Simulation summary

[Stillinger-Weber (force field)] Cd₂Zn₆SeS₅Te₂ (Cmm2), ε_biax = -1% in the (001) plane: strain-induced change in total energy = 1.951 meV atom⁻¹, average of the two in-plane principal stresses (tension taken as positive) = -1.329 GPa
[rigid-ion Morse (force field)] wurtzite MgO (P63mc), -2.4% uniaxial strain along [1-100]: strain-induced change in total energy = 1.558 meV atom⁻¹, applied uniaxial stress (σ > 0 for tension) = -1.702 GPa
[rigid-ion Morse (force field)] orthorhombic SrSnO3 (Pnma), -1% uniaxial strain along [010]: strain-induced change in total energy = 0.882 meV atom⁻¹, applied uniaxial stress (σ > 0 for tension) = -2.131 GPa
[LDA] ordered Hf₀.₅Zr₀.₅O₂ (P4̄m2), -1.6% [110] uniaxial strain: strain-induced change in total energy = 4.284 meV atom⁻¹, applied uniaxial stress (σ > 0 for tension) = -7.718 GPa